We ran PBEsol on Co on a Sc site at the Σ3 (112)[1-10] symmetric tilt grain boundary of L1_2-ordered Al$_3$Sc (one impurity atom per 1.64 nm²) (remark: not checked against measurements) and found that its solute binding energy at the most stable site relative to a substitutional site in bulk Al$_3$Sc, negative if bound is -1.22 eV.